Simulation summary

Compound & Case & Theory & Remark & Result \\
\hline
amorphous HfO$_2$ surface with an OH density of 6.7 nm⁻² & reaction Hf(NEtMe)4 → HfC12H32N4(H)* (in which the surface's O-H bond parts, with what it took from the surface in brackets; Hf(NEtMe)4 = tetrakis(ethylmethylamido)hafnium) at a full inhibitor layer of ethanol (bound by EtOH + OH* → C2H5O* + H2O; 5.9 per nm²), less one molecule per cell,, 1.19 nm² cell & optB88-vdW//r²SCAN+rVV10 & not checked against measurements; a product has no bond to the surface, and might desorb; one patch of a glass that a learned potential made & energy change of reaction from isolated reactants to adsorbed products -0.82 eV \\
bare W(110) & reaction [C2H5O]* + MoF6 → F* + [C2H5O]MoF5* at a full inhibitor layer of ethanol (bound by EtOH → C2H5O* + ½ H2; 6.7 per nm²), less one molecule per cell,, 1.48 nm² cell, gas at 10 Pa & transition-state theory on r²SCAN+rVV10 & not checked against measurements; each molecule is taken to wait as the bound ion; from a constrained structure, not a true saddle; other bonds change too; the reference layer relaxed to a lower form; the top is only an upper limit; the top may be a constrained point on the way into the layer; with estimated vibrations & log10 k$_r$ (reverse reaction, k$_r$ in s⁻¹) at 400 °C -2.9; lg of the reactive collision probability at the surface at 400 °C 0.0 \\
clean TiN(100) surface & reaction ZnEt2 → ZnEt* + Et* (ZnEt2 = diethylzinc) at a full inhibitor layer of aniline (bound by aniline → C6H6N* + ½ H2; 4.5 per nm²), less one molecule per cell,, 1.78 nm² cell & r²SCAN+rVV10 & not checked against measurements & energy of the transition state with respect to the separated reactants -0.34 eV; TS energy on the inhibited surface relative to that on the uninhibited surface, each at its best site -0.41 eV; energy change of reaction from isolated reactants to adsorbed products -0.85 eV \\
amorphous SiO$_2$ surface with an OH density of 4.1 nm⁻² & reaction O-H* + MoCl5 → O-MoCl4* + HCl at a full inhibitor layer of benzoic acid (bound by PhCOOH + OH* → C7H5O2* + H2O; 3.4 per nm²), 1.45 nm² cell, gas at 10 Pa & transition-state theory on HSE06-D3(BJ)//r²SCAN+rVV10 & not checked against measurements; a higher saddle may lie on the way; one patch of a glass that a learned potential made; the slab has a lower form; with estimated vibrations & base-10 logarithm of the per-site net rate in s⁻¹ at 250 °C, assuming no competing reactions -24.4; base-10 logarithm of the per-site net rate in s⁻¹ at 400 °C, assuming no competing reactions -19.1; base-10 logarithm of the per-site net rate in s⁻¹ at 550 °C, assuming no competing reactions -15.7 \\